Cd1 Pb3 S6 Sn2 in Amm2, No. 38 | DFT-r2SCAN (remark: doubtful: the gap is so narrow that the bands may be inverted) | m_e*: 0.34 m0
Al1 Lu1 O6 W1 in P312, No. 149 | DFT-r2SCAN | m_e*: 1.20 m0
BaZnOSe in P63mc | r2SCAN+D3(BJ) | m_e*: 0.22 m0
Mg1 S1 Se1 Te2 Zn3 in Pmm2, No. 25 | DFT-r2SCAN | m_e*: 0.17 m0
Ca1 Na1 P1 in P-62m, No. 189 | DFT-PBEsol | m_e*: 0.26 m0
Al1 As2 Ga2 P1 in Imm2, No. 44 | DFT-PBEsol | m_e*: 0.09 m0
Se2 Sn1 Sr1 in R-3m, No. 166 | DFT-HSE06 | m_e*: 0.23 m0
Mg6 S1 Se1 Te4 in C2/m, No. 12 | DFT-PBEsol (remark: doubtful) | m_e*: 0.24 m0
Al3 As5 B2 in Imm2, No. 44 | BEEF-vdW | m_e*: 0.32 m0
F6 Hf1 Li1 Tl1 in P312, No. 149 | DFT-PBEsol | m_e*: 0.96 m0
Al4 Ga1 N5 in R-3m, No. 166 | DFT-PBEsol | m_e*: 0.42 m0
Al1 In1 Li2 S1 Se3 in Cm, No. 8 | DFT-r2SCAN | m_e*: 0.24 m0